According to r2SCAN+rVV10, α-cupric hypophosphite has a bulk modulus of 23 GPa. According to r2SCAN+rVV10, the (001) surface of Ba2Mg15Al2 in C2/m (another cut) has a surface energy of 0.77 J/m2. At the r2SCAN+U level, the Va(O)^0 defect in Nb2Sn3Ni3Li4O16 in Cm shows a change of the net moment by a vacancy of 0.00 μB. At the r²SCAN level, delafossite YCuO2 in R-3m shows a density of 5.00 g/cm³, an energy above competing phases of 21 meV/atom and a cohesive energy of 6.02 eV/atom. According to r²SCAN, GaTi6C in R-3 (remark: the magnetic order is undecided) has a magnetic moment of 0.13 μB/atom. According to r²SCAN, PdY3Ge3 in C2/m has a surface energy of the lowest termination of the easiest face of 1.00 J/m². According to r²SCAN, UNa4Se5 in I4/m has a bulk modulus of 28 GPa. According to r²SCAN, Ga16CdZr31 in Fmm2 has a density of 6.90 g/cm³, an energy above competing phases of 21 meV/atom, a cohesive energy of 5.15 eV/atom and a states at Fermi level of 0.80 per eV per atom. According to HSE, CdAg2SiSeS3 in Pc has a calculated band gap of 2.37 eV. At the r²SCAN level, the Va(O)^0 defect in AuLaO3 in Pbcm shows a change of the net moment by a vacancy of 0.00 μB. At the r2SCAN+rVV10 level, the (110) surface of Ba2Sb2O7 in Imma shows a surface energy of 1.05 J/m2. At the r2SCAN+rVV10 level, Mg4HgSe5 in I-4m2 shows a volume of 26.6 Å³/atom. At the the study of doping limits (r2SCAN+rVV10, against HSE06's band edges) level, Ra3Sb4 in Fdd2 shows a n-type doping limit below the conduction-band bottom of -0.44 eV. At the HSE level, Tb2Sn2O7 in Fd-3m (remark: 4f levels left out) shows a calculated least direct gap of 4.54 eV. At the r2SCAN+rVV10 level, CrMo8 in I4/mmm shows a density of 9.98 g/cm³, an energy above competing phases of 62 meV/atom, a cohesive energy of 5.69 eV/atom and a states at Fermi level of 0.45 per eV per atom. At the r2SCAN+rVV10 level, GaBe2CuSe4 in I-42m shows a volume of 19.2 Å³/atom. According to DFT-LDA, the (10-10) surface of Zr2AlC MAX phase in P63/mmc has a surface energy of 1.92 J/m2. At the HSE level, LaSb3O9 in Cmcm shows a calculated least direct gap of 3.51 eV. At the r2SCAN+rVV10 level, the (100) surface of In3AlP4 in P-43m shows a surface energy of 1.16 J/m2. At the r²SCAN level, the H(i) defect in pyrochlore yttrium ruthenate (remark: may include the filling of a band) shows a binding energy of one added H atom of -0.54 eV. At the GGA-PBEsol level, ZrTi4N in C2/c shows a density of 5.29 g/cm³, an energy above competing phases of 49 meV/atom and a states at Fermi level of 0.76 per eV per atom. According to HSE, Nd3SbO7 in Cmcm (remark: 4f levels left out) has a calculated band gap of 4.63 eV. At the r²SCAN level, a (110)-oriented surface of Sn4Zr3Sb2 in C2 shows a surface energy of 1.04 J/m2. At the r²SCAN level, TiBa4N4 in P-1 shows a volume of 21.8 Å³/atom. According to r2SCANh, MoAl15Zn8O32 in R-3m has a calculated band gap of 3.23 eV. At the r2SCAN, against HSE06's band edges level, the Ru(V) defect in zircon scandium orthovanadate shows a defect's donor level, below the conduction-band bottom of 1.55 eV, a defect's acceptor level, above the valence-band top of 3.28 eV, a defect's deepest level, from the nearer band edge of 1.55 eV, a peak of the defect's emission of 1.67 eV and a defect's classical barrier to capture of 0.73 eV. According to r²SCAN, Pd7Fe in I4/mmm has a volume of 14.7 Å³/atom. According to r2SCAN+rVV10, Ga2Cs4Se5 in P-1 has a density of 4.54 g/cm³, an energy above competing phases of 3 meV/atom and a cohesive energy of 3.32 eV/atom. According to Boltzmann equation in r2SCAN, SnCrO2 in R-3m (temperature: 300) has a mean width of the phonons, as a share of their frequency, at 300 K by the Boltzmann equation in r2SCAN of 2.06 % and a share of the lattice thermal conductivity that is tunnelling between modes at 300 K by the Boltzmann equation in r2SCAN of 0.60 %. At the HSE level, VRh3Fe4Zn4O16 in C2/m shows a calculated band gap of 1.86 eV. According to r²SCAN, a (010)-oriented surface of Pd3Ca2 in Cmce has a surface energy of 0.97 J/m2. At the r²SCAN level, Nb7RuBa8O28 in P1 (remark: the magnetic order is undecided) shows a magnetic moment of 0.02 μB/atom.